| Crystal | Space group | Functional | Shear modulus [GPa] | Young's modulus [GPa] |
|---|---|---|---|---|
| ScZrN$_{2}$ (scandium zirconium nitride) | P6$_{3}$/mmc | DFT (PBEsol) | 156 | 384 |
| Ba-Pd compound BaPd$_{5}$ | P6/mmm | r2SCAN meta-GGA | 42 | 111 |
| Mn$_{3}$Te (manganese telluride) | Pmmn | r2SCAN meta-GGA | 19 | 46 |
| As1 B1 Ca2 N4 | I-4 | r2SCAN meta-GGA | 90 | 226 |
| ordered RbNaSnSbBr$_{0.5}$Cl$_{0.5}$ | R3m | r2SCAN meta-GGA | 12 | 31 |
| Ru-Rh-Al compound RuRhAl$_{4}$ | P4/mmm | r2SCAN meta-GGA | 100 | 253 |
| C1 N3 Nb4 | P3m1 | DFT (PBEsol) | 153 | 398 |
| Au3 H1 P4 Si4 | R3m | r2SCAN meta-GGA | 32 | 83 |
| ZnBeTe$_{2}$ (zinc beryllium telluride) | R3m | r2SCAN meta-GGA | 32 | 79 |
| Cu2 Gd2 La2 Mn1 O10 | P2$_{1}$/c | r2SCAN+U | 65 | 171 |
| MgAlF$_{5}$ (magnesium aluminum fluoride) | C2/c | r2SCAN meta-GGA | 51 | 120 |
| MgNiO2 | R-3m | r2SCAN+U+rVV10 | 124 | 306 |
| Na2CuTiO4 | P-1 | r2SCAN+U | 67 | 169 |
| cation-ordered rocksalt trilithium niobate | - | r2SCAN+rVV10 | 67 | 166 |
| Li$_{2}$IrSi$_{3}$ (lithium iridium silicide) | P6$_{3}$/mmc | r2SCAN meta-GGA | 77 | 192 |
| C1 N1 Sc1 Ta1 | P4/nmm | r2SCAN meta-GGA | 208 | 496 |
| C22H3 | P-1 | r2SCAN+rVV10 | 109 | 261 |
| P1 S3 Y3 | R3c | r2SCAN meta-GGA | 40.5 | 102 |
| As2 S2 Te1 | Pnn2 | r2SCAN+rVV10 | 12 | 30 |
| TiRu$_{3}$O$_{8}$ (titanium ruthenium oxide) | Immm | r2SCAN meta-GGA | 102 | 270 |
| N4 O2 Ti9 | P-3c1 | r2SCAN meta-GGA | 139 | 347 |
| MgMnSi (magnesium manganese silicide) | Pnma | r2SCAN meta-GGA | 47 | 114 |
| As1 Mo3 Sb4 Te2 | I4/mmm | r2SCAN+rVV10 | 86 | 210 |
| Cd1 Ge1 In2 N4 | Pmn2$_{1}$ | r2SCAN meta-GGA | 64 | 169 |
| TaOCl$_{2}$ (tantalum oxydichloride) | C2/m | r2SCAN+rVV10 | 35 | 84 |
| chalcopyrite InGaP2 | I-42d | r2SCAN+rVV10 | 44 | 112 |
| V-W-Mo compound VW$_{4}$Mo$_{4}$ | Fmmm | r2SCAN meta-GGA | 137 | 354 |
| Al7 Li1 Ni6 Si2 Tb2 | Cmmm | r2SCAN meta-GGA | 80 | 198 |
| Ca3ThTl2Pb6 | P-3m1 | r2SCAN+rVV10 | 17 | 46 |
| Al$_{2}$Mo$_{3}$O$_{8}$ (aluminum molybdenum oxide) | P6$_{3}$mc | r2SCAN meta-GGA | 94 | 247 |
| IrSi$_{2}$ (iridium silicide) | Fm-3m | r2SCAN meta-GGA | 28.4 | 81.5 |
| V-Fe-Co compound VFe$_{2}$Co | F-43m | r2SCAN meta-GGA | 108 | 270 |